Simulation summary

Within HSE06 on r²SCAN geometries, an O atom (bonded to 1 In, 1 Ga and 1 Zn; 3.64 Å from the defect) at interstitial H (charge +1; as a hydroxyl; nearest metals Ga at 2.4 Å, In at 2.6 Å, In at 2.8 Å, Zn at 2.9 Å and Ga at 3.1 Å) in a-InGaZnO4 cooled at a rate of 270 × 10¹² K/s (remark: such values missed their lab check; a learned potential made the glass) is found to have a quadrupole coupling C_Q of ¹⁷O of 5.48 MHz.